[LC-ωPBE + transition-state theory with a kT/h prefactor] a Si dangling bond (backed by three O) near the interface of SiO2 on Si(001) (model 3), 3.6 Å into the amorphous SiO2 from interface 2, total charge 0, reaction: Si• + NH3 → Si-NH2 + H (remark: one path at one site in one model; the bonds that change differ from those named; the products have a lower arrangement; not checked against measurements): zero-point-corrected log10 of the reverse reaction rate in s⁻¹ at 125 °C = 5.5, zero-point-corrected log10 of the reverse reaction rate in s⁻¹ at 400 °C = 8.7
[DD-r²SCAN] m-HfO2, cobalt in an interstitial position (Co_i), total magnetic moment 2 μB for q = +1 and 1 μB for q = 0, metastable configuration at q = 0: trap level Et − Ev (+/0) = 5.39 eV, trap depth Ec − Et (+/0) = 1.19 eV
[r²SCAN] Ti at the Ru(0001)/TiN(111) coincidence interface with N-terminated TiN, most open Ru site, solute density 1/1.01 nm⁻², coincidence cell 16:13, twist 13.9°, ε(TiN) = 0.3%, 0.3% (remark: not checked against measurements; an idealized interface, with no sites tried inside the TiN): solute binding energy relative to a substitutional site in bulk Ru, negative if bound = -0.16 eV
[optB88-vdW//rev-vdW-DF2] Si-terminated MoSi2(10-11) slab (hexagonal bulk structure) with Mo(CO)4 adsorbed (remark: the same calculation in rev-vdW-DF2 missed its lab check): ΔEf [Mo(s), CH4(g), H2O(g), H2(g) reference] = 5.59 eV
[r²SCAN] amorphous Ga-Zn oxide (Ga:Zn = 1:1), Ga atom (bonded to 3 O; to 4 O without the defect; 1.84 Å from the defect) at an O vacancy (charge 0; the missing O was bonded to 2 Ga and 2 Zn; nearest metals Zn at 1.7 Å, Ga at 1.8 Å, Ga at 1.8 Å, Zn at 2.6 Å and Zn at 3.1 Å) (remark: not checked against measurements; a learned potential made the glass; with the core hole its sign may differ): initial-state chemical shift of the Ga 1s binding energy from its mean in the defect-free film = 0.49 eV, initial-state ΔBE(Ga 1s) vs. the same atom without the defect = 0.46 eV
[r²SCAN+rVV10//rev-vdW-DF2] elementary step NH3* + F* → NH2* + HF* on Ru(0001) (remark: not checked against measurements): ΔrE for separately adsorbed species = 0.71 eV
[rev-vdW-DF2//r²SCAN+rVV10] amorphous Al2O3 with 7.2 OH per nm², reaction O-H* + Mo(NtBu)2(NMe2)2 → O-Mo(NtBu)2(NMe2)* + HNMe2 (Mo(NtBu)2(NMe2)2 = bis(tert-butylimido)bis(dimethylamido)molybdenum) at a full inhibitor layer of acetylacetone (enol) (bound by Hacac + OH* → C5H7O2* + H2O; 3.6 per nm²), 1.11 nm² cell (remark: not checked against measurements; a surface atom is drawn up, over an unknown barrier; an unconfirmed saddle; crowded by its periodic images; one patch of a glass that a learned potential made; the slab has a lower form): barrier height measured from the adsorbed state = 1.68 eV
[rev-vdW-DF2] the reaction SiH* → H* + Si* on W(110) (remark: this method missed its lab check; the saddle is mainly another motion than the bond's breaking): activation energy from the adsorbed reactant = 0.31 eV
[HSE06 + Boltzmann transport with a constant mean free path] AlBW [Cmcm, #63], geometry optimized at the r²SCAN level, axis convention c < a < b (remark: the same calculation in r2SCAN missed its lab check; a component's sign depends on the scattering that is assumed; so anisotropic that a polycrystal's value can lie far from the mean): ordinary RH at 295 K (H ∥ a, low-field limit, negative if electron-like) = -17.4 ×10⁻¹⁰ m³/C, ordinary Hall coefficient R0 at 295 K in a weak field parallel to b (negative for electron-like carriers) = -6.83 ×10⁻¹⁰ m³/C, normal Hall coefficient at 295 K in a weak magnetic field parallel to c (negative for n-type conduction) = -8.68 ×10⁻¹⁰ m³/C, directional mean of the ordinary Hall coefficient for ωcτ ≪ 1 at 295 K (RH < 0 for electrons) = -11.0 ×10⁻¹⁰ m³/C
[r²SCAN on r²SCAN+rVV10 geometries] O-covered Mo(110) (0.50 ML, threefold sites, 2×1), surface Mo atom (bonded to O and 10 Mo, and to S of the adsorbate; 1.1 Å below the adsorbate-free surface's top heavy atom) beside reacted HexSH (split into C6H13S (on Mo) and H (on Mo)), surface coverage 0.89 nm⁻² (remark: other products may be lower): Bader atomic charge q(Mo) in the electronic ground state = 0.54 e, Bader charge of Mo with the core hole (hole charge included) = 0.09 e
[HSE] O vacancy with added H near the amorphous HfO2/amorphous SiO2 interface, within non-crystalline HfO2, 0.3 Å from interface no. 1 (remark: one site in one model; a metastable level; its depth differs with its charge; this method missed its lab check): Fermi level above the amorphous HfO2 VBM at which charge states 0 and -1 have equal formation energy = 3.16 eV
[r²SCAN] non-crystalline In–Ga–Zn oxide with [In]:[Ga]:[Zn] = 3:1:2, O atom (bonded to 1 In and 2 Zn; to 1 In and 3 Zn without the defect; 1.54 Å from the defect) at an O vacancy holding two H (charge +2; as one H on metal and a hydroxyl; the missing O was bonded to 1 In, 1 Ga and 2 Zn; nearest metals Zn at 1.7 Å, Ga at 2.0 Å, Zn at 2.1 Å, In at 3.0 Å and Ga at 3.4 Å) (remark: such values missed their lab check; a learned potential made the glass; includes a lasting rearrangement of the glass): C_Q(¹⁷O) = 3.42 MHz, EFG tensor asymmetry = 0.15
[HSE06 (partly with r²SCAN force constants) + T-matrix and Boltzmann transport] zinc-blende InP, yttrium substitutional on indium (Y_In), neutral charge state (remark: the same calculation in r2SCAN missed its lab check): κ_lat(300 K) at a defect concentration of 1×10¹⁷ cm⁻³ = 71.4 W/m-K, κ_lat(300 K) at a defect concentration of 1×10¹⁸ cm⁻³ = 69.0 W/m-K, lattice thermal conductivity κl (300 K, 1e19 defects/cm³) = 54.9 W/m-K, kph (300 K, defect conc. 1e20 cm⁻³) = 30.7 W/m-K, phononic thermal conductivity at 300 K with 1 × 10²¹ defects per cubic centimetre = 14.0 W/m-K
[ωB97M-V//ωB97X-D3(BJ)] the gas-phase dissociation NbO2Br⁺ → NbOBr⁺ + O (remark: not checked against measurements): ΔE of dissociation at 0 K = 3.74 eV
[r²SCAN+rVV10//rev-vdW-DF2] dissociation of adsorbed CHCO into adsorbed CHC and O on Cu(111) (remark: not checked against measurements): ΔrE for separately adsorbed species = 0.61 eV
[scalar-relativistic LDA] pair of neutral Os atoms in vacuum, lowest unrestricted SCF solution located (remark: unlike r2SCAN's): excess of α over β electrons at an interatomic distance of 0.6 Å = 0.00, excess of α over β electrons at an interatomic distance of 0.8 Å = 4, excess of α over β electrons at an interatomic distance of 0.9 Å = 4, excess of α over β electrons at an interatomic distance of 2 Å = 2
[r²SCAN] NiSi [Pnma, #62], titanium substitutional on silicon (Ti_Si): Ω_rel (supercell size: 192 sites) = 3.6 Å3, nearest defect atom–Ni distance = 2.36 Å, Ti defect-atom offset from the site center, Δr = 0.30 Å, Bader charge of the Ti defect atom = 1.45 e
[GGA-PBEsol] a 2-atom Cu cluster on Rh(111), lowest flat-lying form: shortest intracluster Cu–Cu distance = 2.48 Å, shortest adsorbate–Rh(surface) distance = 2.45 Å, total Bader charge of the cluster = 0.27 e, net Hirshfeld spin moment of the cluster = 0.0 μ_B, cluster–substrate binding energy excluding the relaxation of the detached cluster (positive = bound) = 4.94 eV
[r²SCAN] amorphous Ga-Zn oxide (Ga:Zn = 1:2), O atom (bonded to 2 Ga and 2 Zn; 3.39 Å from the defect) (the higher in coupling of 2 such) at an O vacancy holding one H (charge -1; as H on metal; the missing O was bonded to 2 Ga and 1 Zn; nearest metals Ga at 1.6 Å, Ga at 1.7 Å, Zn at 2.1 Å, Zn at 2.6 Å and Zn at 3.5 Å) (remark: such values missed their lab check; a learned potential made the glass; metals trap two of the electrons, and in HSE06 such forms are almost never as stable as charge +1): C_Q(¹⁷O) = 2.93 MHz, EFG tensor asymmetry = 0.40
[r²SCAN] antipolar orthorhombic Pbca Hf0.5Zr0.5O2 with a tin cation fraction of 18.8%, fully relaxed Hf13Zr13Sn6O64 supercell, one special quasi-random structure (remark: not checked against measurements): energy referenced to the polar Pca21 structure = -1.7 meV per formula unit
[DD-r²SCAN] Si-I, complex of a substitutional gold dopant and a substitutional aluminum dopant (Au_Si–Al_Si), total magnetization (μB): 1 for q = -1, 0 for q = -2: trap level Et − Ev (-/2-) = 1.01 eV, trap depth Ec − Et (-/2-) = 0.14 eV
[GGA-PBEsol] polar o-ZrO2 with 18.8% of the cations replaced by Dy and 4.69% of the O sites left vacant as compensation, stress-free, one Zr26Dy6O61 SQS, monodomain, 1 = long axis, 3 = polarization direction with fluorite as the nonpolar reference (remark: not checked against measurements; the polar phase is strongly distorted; a more distorted form of the stress-free polar phase is lower): piezoelectric strain constant d33 = -0.8 pm/V, piezoelectric strain constant d31 = 4.2 pm/V, piezoelectric strain constant d32 = -1.5 pm/V, piezoelectric strain constant d15 = 5.2 pm/V, piezoelectric strain constant d24 = 14.8 pm/V, thin-film piezoelectric coefficient d33,f along c, substrate-clamped = -0.30 pm/V
[r²SCAN] wz-GaN with a cation-site Sc concentration of 16.7%, (0001) thin film, -1% epitaxial strain, one Ga40Sc8N48 SQS supercell, lowest unconstrained path found for ferroelectric switching of 48 f.u. (remark: not checked against measurements): ferroelectric switching energy barrier = 103.6 meV per formula unit
[r²SCAN] amorphous In-Ga-O with In:Ga = 1:5, Ga atom (bonded to 4 O; 3.42 Å from the defect) at interstitial H (charge -1; as H on metal; nearest metals Ga at 1.6 Å, Ga at 2.6 Å, Ga at 3.1 Å, Ga at 3.2 Å and Ga at 3.3 Å) (remark: not checked against measurements; a learned potential made the glass; usually not the lowest form at this charge; without the cell's charged background, about 0.2 eV higher per unit of positive charge; with the core hole its sign may differ): initial-state chemical shift of the Ga 1s binding energy from its mean in the defect-free film = -0.56 eV, initial-state ΔBE(Ga 1s) vs. the same atom without the defect = -0.09 eV
[ωB97X-D3(BJ)] gaseous PBr3⁺, doublet, cation of: phosphorus tribromide: Hirshfeld charge of the phosphorus atom = 0.34 e, Hirshfeld (stockholder) charge of each Br atom = 0.22 e, Hirshfeld spin population on the P atom = 0.49, Hirshfeld spin population ρ_spin of each Br = 0.17
[HSE06 on r²SCAN+rVV10 geometries] polar orthorhombic (Pca21) HfO2 with Sr on 6.25% of the cation sites and compensating vacancies on 3.12% of the O sites, with the dopants filling adjacent cation planes in turn, normal to the polar phase's b axis, stress-free, Hf30Sr2O62 cell, lowest unconstrained path found for polarization reversal in 32 formula units: calculated electronic band gap (at the transition state) = 5.25 eV
[LAK with a full core hole on r²SCAN geometries] amorphous InGaZnO4 of low density (5.53 g/cm³), O atom (neighbours In at 2.08 Å (which has 4 O), In at 2.18 Å (5 O), In at 2.28 Å (6 O), In at 2.33 Å (5 O); 2.65 Å from the defect) at an O vacancy (charge +2; the missing O was bonded to 3 In and 1 Ga; nearest metals In at 1.7 Å, Ga at 2.5 Å, In at 2.5 Å, In at 2.6 Å and Zn at 3.0 Å), 1 eV broadening, energy scale calibrated to ZnO's measured peak (remark: such values missed their lab check; a learned potential made the glass; includes a lasting rearrangement of the glass): photon energy at which the O K-edge absorption cross section first reaches 0.25 Mb = 531.36 eV, center of mass of the O K-edge XAS spectrum between 528 and 548 eV = 538.01 eV, O K-edge XANES peak energy (peak 1 of 2) = 532.7 eV, E_peak (O K-edge XAS, 2nd of 2 peaks) = 537.2 eV
[HSE] rhombohedral LaAlO3 [R-3c], Sn on La's site (remark: r2SCAN misplaces the host's 4f levels; the host's gap may be too narrow; this method missed its lab check): trap level Et − Ev (+/-) = 2.39 eV, trap depth Ec − Et (+/-) = 3.02 eV
[ωB97M-V//ωB97X-D3(BJ)] gaseous Ni(CO)2(N2), name: dicarbonyl(dinitrogen)nickel (remark: not checked against measurements; the double hybrid and the other functionals disagree): vertical IE = 7.83 eV, VEA = 0.43 eV, adiabatic electron affinity EA_ad = 0.58 eV, VDE (anion) = 0.70 eV
[r²SCAN on r²SCAN+rVV10 geometries] a free-standing (101) film of 6 cation layers cut from rutile (P42/mnm) GeO2, 2×1 cell, with 1 H2O taken up on each face per 46 Å² cell (remark: not checked against measurements): energy with respect to bulk rutile (P42/mnm) and gas-phase H2O at 0 K = 297.5 meV per cation
[r²SCAN + transition-state theory with r²SCAN vibrations] Zr4Al3 [P6/mmm], 0.2 at.% excess Al (remark: this method missed its lab check on diffusion in compounds; leaves out a mechanism that could be faster; a lower path may exist): activation energy for net-transport (non-tracer) diffusion of Zr along the c axis at 300 °C = 1.95 eV, lg D of Zr parallel to c at 100 °C, mass-transport diffusivity rather than tracer diffusivity, D in cm² s⁻¹ = -29.6, lg D of Zr parallel to c at 300 °C, mass-transport diffusivity rather than tracer diffusivity, D in cm² s⁻¹ = -20.4, lg D of Zr parallel to c at 400 °C, mass-transport diffusivity rather than tracer diffusivity, D in cm² s⁻¹ = -17.9, D0 of Zr for net transport (not tracer), ∥ c = 0.0005 cm²/s, ΔV* for Zr diffusion ∥ c (net transport, not tracer) = 0.42 atomic volumes
[r²SCAN+rVV10] a shorted capacitor of tetragonal (P4mm) PbTiO3 (001) between Pt(001) electrodes, 16 cation planes thick, ending in TiO2 below and PbO above, fcc Pt strained to fit the film, abrupt single-domain model, polarized toward the top interface, planes counted from the interface that the polarization points away from (remark: not checked against measurements): average Bader charge of the cations in cation plane 7 = 2.28 e, average Bader charge of the cations in cation plane 8 = 1.43 e, average Bader charge of the cations in cation plane 9 = 2.28 e, average Bader charge of the cations in cation plane 10 = 1.43 e, average Bader charge of the cations in cation plane 11 = 2.28 e, average Bader charge of the cations in cation plane 12 = 1.43 e